DFT results

According to PBEsol, Pt₅Si₃ (Pbam) (remark: without LO-TO splitting) has a highest-frequency Γ mode without LO–TO splitting of 445 cm-1.

According to SevenNet-0 (machine-learned potential), CaInSeS (R3m) has a G_Hill of 18.27 GPa, a Young's modulus (Voigt–Reuss–Hill average) of 48.09 GPa, a c11 of 69.15 GPa, a c12 of 32.20 GPa, a c13 of 31.82 GPa and a c33 of 62.71 GPa.

At the WC level, GeTe₂ (I-42d) shows an atomic volume of 31.6 A^3/atom.

At the sX-LDA level, Th4N2Bi2SO (C222) shows a calculated lowest direct bandgap of 0.302 eV and an optical transition energy (median) of 2.613 eV.